- reaction Rh(C2H4)2(acac)* → Rh(C2H4)(acac)* + C2H4* on Rh(211) precovered with 7.9 O per nm², 1.78 nm² cell, acac: acetylacetonate: optB88-vdW//rev-vdW-DF2 (remark: the same calculation in rev-vdW-DF2 missed its lab check on clean surfaces' barriers; the surface itself rearranges; DFT didn't follow the whole path) energy barrier for the surface reaction from the adsorbed initial state 1.24 eV